DFT (PBEsol) gives In$_3$NSb$_2$ [P3m1] a mean density of states in a window of roughly ±0.2 eV centred on E$_F$ of 0.276 states/eV per atom.